[DFT-r2SCAN] Ag5BaGa7 [Imm2]: number of 5p electrons per barium atom in filled states = 5.9, occupied Ba 5p band center relative to the Fermi level = -13.62 eV, number of 4d electrons per silver atom in filled states = 9.8, occupied Ag 4d band center relative to the Fermi level = -5.38 eV, number of 4s electrons per gallium atom in filled states = 1.3, occupied Ga 4s band center relative to the Fermi level = -6.01 eV